Crystal, Theory, Remark, Result
film of LaNbO4(010) on ferroelectric orthorhombic HfO2(210), r2SCAN+rVV10 with HSE06 band edges, -, valence offset (film less substrate) -0.10 eV; conduction offset (film less substrate) -0.88 eV
hexagonal YSi2(10-10)/TiO2(100) [P4_2/mnm], r2SCAN+rVV10 with HSE06 band edges, this method failed a lab check: a barrier's change between two metals on one substrate, electron barrier 0.48 eV; hole barrier 2.90 eV
ZrC/AlGaN2(0001) metal-semiconductor junction, r2SCAN with HSE06 band edges, this method failed its lab check, electron barrier 0.58 eV; hole barrier 3.61 eV
Fm-3m YH2(111) on R-3m BaTiF6(11-20), r2SCAN+rVV10 with HSE06 band edges, this method failed a lab check: a barrier's change between two metals on one substrate, electron barrier 0.46 eV; hole barrier 6.17 eV
Bi in Mo at 450 K, DFT (r2SCAN), -, free energy of segregation to grain boundaries -1.650 eV; segregation energy at the deepest site -1.956 eV; volume added per dissolved atom 6.992 Å³
film of ScAlN2(110) on body-centered cubic W(110), r2SCAN+rVV10, this method missed its lab check, electronic permittivity of the film along the normal 5.37
film of TeO2(110) on Fe(110), r2SCAN+rVV10, an idealized interface; this method failed its lab check, inverse interface capacitance with frozen ions -0.2 m²/F; added equivalent oxide thickness with frozen ions -0.1 Å
Sr0.5Pb0.5Zr0.75Ti0.25O3/LaLuO3 heterostructure on Sr0.5Pb0.5Zr0.75Ti0.25O3(001), a dielectric-dependent hybrid with spin–orbit coupling, -, hole barrier from the first layer into the second 0.338 eV; calculated first layer's gap 3.391 eV; calculated second layer's gap 6.577 eV
film of HgCdTe2(001) [zincblende (100)] on AgInTe2(001), r2SCAN+rVV10 with HSE06 band edges, not checked against measurements, valence offset (film less substrate) -0.12 eV; conduction offset (film less substrate) -0.49 eV
"Zr3Si2 on Si(001), with segregated O", r2SCAN with HSE06 band edges, this method failed its lab check, electron barrier 0.18 eV; hole barrier 0.93 eV
film of ScPd3(100) on NaTmS2(10-14), r2SCAN+rVV10, -, shortest distance across 2.57 Å; interface dipole 0.78 eV
film of AgInSe2(110) on AlInAs2(100) [zincblende (110)], r2SCAN+rVV10 with HSE06 band edges, not checked against measurements, valence offset (film less substrate) -0.51 eV; conduction offset (film less substrate) -1.02 eV